hybrid DFT (HSE06) gives monoclinic V2NaScO7 [C2] a mean interatomic distance between vanadium and its 4 nearest neighbouring atoms of 1.704 Å.